Simulation summary

According to r2SCAN+rVV10, PmNd$_{2}$Tl$_{3}$Se$_{6}$ [C2/m, No. 12] has an electron density of states mass of 2.4 m_e, an effective density of conduction states at 300 K of 9.6e+19 per cm³, a distance to the next conduction band of 0.25 eV, a hole mass of 0.29 m_e, a hole density of states mass of 0.29 m_e and an effective density of valence states at 300 K of 3.9e+18 per cm³.
At the r2SCAN+U level, Cr$_{2}$MgO$_{6}$ [C2/m, No. 12] shows a quadrupole coupling size (Cr) of 28.5 MHz and a highest NQR line (Cr) of 15.2 MHz.